{"formula": "MgZnSiAl2", "sg": "I4mm", "case": "+2% strain applied along the [110] axis", "xc": "DFT (PBEsol)", "remark": "doubtful", "real part of the complex refractive index at 193 nm": 0.295}